SiO2(101) (α-cristobalite, 4.9 single silanols/nm²), band of the Si-O stretch of OH bonded to Si (mixed with the motion of the slab's own bonds; the lower in wavenumber of 2 such; 2 modes per cell) at the reacting site after the step O-H* + SiMe3(OMe) → O-SiMe2(OMe)* + CH4, 1.6 nm² per periodic cell | r2SCAN+rVV10 (remark: such values missed their lab check in r2SCAN+rVV10; the product may have lower forms) | ω_harm (intensity-weighted mean): 934 cm⁻¹ | harmonic freq. (deuterated, H → D): 903 cm⁻¹